{"compound": "NV⁻ in diamond at (−0.25, −0.25, 0)% strain", "method": "r²SCAN with broken-symmetry determinants", "energy of the S = 0 state relative to the S = 1 state [eV]": 0.29}